PBEsol gives CoFe (No. 221) a formation energy of 0.0 eV per atom.

r²SCAN gives a (001)-oriented film of NiFe (~9 Å thick ({110} of the parent cubic lattice), outermost Fe replaced by Cu) a work function φ of 4.4 eV.

PBE gives a C substitutional on N (site 1 of 4) in Sc₅InN₆ (No. 65) (1 in every 12 substituted) (remark: doubtful) a total spin moment per cell of 0.178 Bohr magnetons and a largest on-site spin moment of 0.040 Bohr magnetons.

PBE+D3(BJ) predicts that an isolated sheet of BiSbTe₃ (No. 10) (2-layer slab) has a hole effective mass (harmonic mean over directions) of 0.198 m_e.

LDA gives a (010)-oriented surface of cesium triiodide (CsI₃) (No. 62) (6.8-Å-thick slab) an electron affinity of 4.1 eV.

PBEsol gives a (112̄0)-oriented film of ordered Mg₀.₅Zn₀.₅Se (t ≈ 8 Å, outermost Se atoms replaced with O) a valence band maximum below the vacuum level of 5.7 eV.

RPBE predicts that ordered Ga₀.₅Al₀.₅P(112̄0) (No. 160) (5.8-Å-thick slab) has a specific surface energy of 0.8 J/m2.

r²SCAN predicts that the (010) surface of NbW2Mo (Cmm2) (9.0 Å film) has a D(E) averaged from about 0.2 eV below to about 0.2 eV above EF of 0.690 states/eV per atom.

PBEsol predicts that ScBS₃(100) (No. 119) (5.1-Å-thick slab) (remark: doubtful) has a work function φ of 4.0 eV.

LDA gives InGaAl₂N₄(112̄0) (No. 156) (8.1-Å-thick slab) a valence band maximum below the vacuum level of 5.8 eV.

PBEsol predicts that ordered Hf₀.₅Ti₀.₅Si₂ (No. 6) has a mean atomic volume of 15 Å³ per atom.

TPSS predicts that a Ga substitutional on Al in Ti₂RuAl (No. 123) (dopant: Ga, 25%) (remark: doubtful: the average over energy may be far from the value at the Fermi level itself, and can even change the other way) has a D(E) averaged from about 0.4 eV below to about 0.4 eV above EF of 0.802 states/eV per atom.